{"compound": "baddeleyite (zirconium(IV) oxide)", "system": "chlorine–lanthanum defect pair (ClO–LaZr), charge +1, spin 1/2, on the O site with 3 Zr at a mean 2.09 Å, about C1 symmetry, nucleus: Zr with 6 O at 2.04 to 2.23 Å and 1 Cl at 2.60 Å, 4.94 Å from the atom with the most spin", "method": "DD-PBE0 on HSE06 geometries", "remark": "this charge is never the stable one; the isotropic part lacks core polarization", "b(⁹¹Zr) (axial hf coupling, A∥ = a + 2b) [MHz]": -3.54}
{"compound": "ordered Hf0.5Zr0.5O2", "space_group": "Pc, No. 7", "system": "gallium–silicon defect pair (GaHf–SiHf), polar orthorhombic phase, Hf and Zr in alternate (001) planes, charge 0, spin 1/2, about C1 symmetry, nucleus: Zr with 7 O at 2.01 to 2.39 Å, 2.39 Å from the atom with the most spin", "method": "PBEsol on HSE06 geometries", "remark": "a lower, rearranged state exists; the isotropic part lacks core polarization", "b(⁹¹Zr) (axial hf coupling, A∥ = a + 2b) [MHz]": -0.42}